| Compound | Theory | E_form [eV/atom] |
|---|---|---|
| defect pyrochlore CsW2O6 | DFT (r2SCAN) | -2.35 |